Simulation summary

ZnCdAs8 in P-1 was studied in DFT-r2SCAN, where its average DOS within approximately ±0.2 eV of the Fermi level equals 0.052 states/eV per atom.
ZrRu7 in No. 225 was studied in PET-OMat-S (machine-learned potential), where its mean atomic volume equals 14.6 Å³ per atom.
Within HSE06+BSE, AgBC4N4 (silver tetracyanoborate) in No. 215 is found to have a binding energy of the lowest zero-momentum exciton of 1.853 eV, an E_opt (first bright exciton) of 4.406 eV and an index of refraction at 589 nm (excitons included) of 1.666.
Within DFT-r2SCAN, Na2MgIBr3 in No. 71 (external pressure of 1.5 GPa) is found to have a lattice parameter a of 5.161 Å, a b of 5.678 Å, a unit-cell edge length c of 14.54 Å, a ρ_calc of 3.404 g cm⁻³, an avg. NN distance rNN of 2.654 Å and a mean bond length between the Na site and its 9 nearest neighbours of 3.520 Å.
Within DFT-r2SCAN, Cd3GeO in Pm-3m is found to have a ρ_calc of 7.432 g cm⁻³, an avg. NN distance rNN of 2.472 Å, a lattice parameter a of 4.565 Å and a mean bond length between the Cd site and its 2 nearest neighbours of 2.283 Å.
Within DFT-PBEsol, Rh3Pb2S2 in No. 166 (+0.8% (0001) biaxial strain) is found to have an average DOS within approximately ±0.2 eV of the Fermi level of 0.560 states/eV per atom, an elastic strain energy of 1.505 meV/atom and an avg. in-plane stress (+ = tension) of 1.572 GPa.
FeCo2Al3 in No. 139 (I4/mmm atomic arrangement with 67% mixed pairs) was studied in DFT-HSE06, where its average DOS within approximately ±0.4 eV of the Fermi level equals 0.205 states/eV per atom.
Within HSE06+D3, Ga5H9 in No. 107 (external pressure of 2 GPa) is found to have a calculated direct band gap of 3.022 eV and a median energy of optical transitions of 5.963 eV.
Fe2Pd3Ni3 in Pm (-0.75% biaxial strain in the (001) plane) was studied in PET-OMat-S (machine-learned potential), where its elastic strain energy equals 1.436 meV/atom and its avg. in-plane stress (+ = tension) equals -2.420 GPa.
Within SevenNet-0+D3(BJ) (machine-learned potential), ordered Cd0.25Zn0.75O in No. 166 (-2% (0001) biaxial strain) is found to have a mean atomic volume of 10.5 Å³ per atom.
ordered Ba0.25Ca0.75S in No. 65 (P-1-type ordering) was studied in DFT-PBEsol, where its mean atomic volume equals 24.9 Å³ per atom.
Within PET-MAD-S 1.6 (machine-learned potential), CaSiBr6 in No. 148 is found to have a mean atomic volume of 28.7 Å³ per atom.
MgTiAg4 in No. 65 ([100] axis strained uniaxially by -0.75%) was studied in DFT-r2SCAN, where its mean atomic volume equals 17.0 Å³ per atom.
Within PBEsol+U, Y3O in No. 182 is found to have an average DOS within approximately ±0.2 eV of the Fermi level of 1.256 states/eV per atom.
Ca2LuPt7P3 in No. 119 was studied in HSEsol, where its mean atomic volume equals 16.9 Å³ per atom.
Within DFT-PBEsol, NbRu5RhAl5 in I-4m2 is found to have a C33 of 382.2 GPa, a C44 of 114.9 GPa, a Poisson's ratio (Hill) of 0.280, a vL (polycrystal) of 6.699 km s⁻¹, a polycrystalline shear wave velocity of 3.705 km s⁻¹ and a Debye temperature from elastic constants of 515.5 K.
Within DFT-r2SCAN, TaMoRu2Ni2Si6 in No. 8 ([001] axis strained uniaxially by +1%) is found to have an average DOS within approximately ±0.4 eV of the Fermi level of 0.376 states/eV per atom, an elastic strain energy of 0.530 meV/atom and a σ (uniaxial, tension positive) of 1.116 GPa.
AuCu in No. 221 (+1.2% (001) biaxial strain) was studied in r²SCAN+D3(BJ), where its average DOS within approximately ±0.2 eV of the Fermi level equals 0.291 states/eV per atom and its Fermi velocity averaged over the Fermi surface equals 11.16 10⁵ m/s.
ordered In0.875Ga0.125P0.25As0.75 in No. 25 was studied in GAM, where its E_f equals -0.12 eV atom⁻¹.
Within r²SCAN+D3(BJ)-ATM, C2H4P4 in No. 9 (external pressure of 3 GPa) is found to have a calculated direct band gap of 1.532 eV.
Within BLYP, MgCa in No. 221 is found to have an E_f of -0.12 eV atom⁻¹.
Within DFT-r2SCAN, La8Cu2Ag in No. 12 is found to have a mean atomic volume of 30.7 Å³ per atom.
Within DFT-r2SCAN, Ta7Cu6 in No. 166 is found to have an average DOS within approximately ±0.4 eV of the Fermi level of 0.723 states/eV per atom.
Measurements on SmS2 (cubic) find a density of 5.66 g/cm³. Within DFT-PBEsol, SmS2 (samarium disulfide) in No. 14 is found to have a ρ_calc of 5.859 g cm⁻³, an avg. NN distance rNN of 2.556 Å, a lattice parameter a of 7.992 Å, a b of 3.926 Å, a unit-cell edge length c of 7.749 Å and a β angle of the conventional unit cell of 90.16 degrees.